We ran r2SCAN+rVV10 on thallium rhodium uranium selenide (TlRhUSe₃) in Cmcm and found that its nearest neighbours (Rh–Se) is 2.44 Å, its nearest neighbours (U–Se) is 2.81 Å and its nearest neighbours (Tl–Se) is 3.22 Å.
When rubidium plutonium oxide (RbPuO₄) in P2₁/c is calculated with r2SCAN+U, the nearest neighbours (Pu–O) is 1.80 Å and the nearest neighbours (Rb–O) is 2.86 Å.
When cesium potassium phosphide (Cs₃K₂P₄) in C2/m is calculated with r2SCAN+rVV10, the nearest neighbours (P–P) is 2.18 Å, the nearest neighbours (K–P) is 3.33 Å and the nearest neighbours (Cs–P) is 3.54 Å.
We ran r2SCAN on calcium gallium silicide (Ca₃GaSi₃) in Imm2 and found that its nearest neighbours (Ga–Si) is 2.40 Å, its nearest neighbours (Si–Si) is 2.41 Å, its nearest neighbours (Ca–Si) is 3.06 Å and its nearest neighbours (Ca–Ga) is 3.09 Å.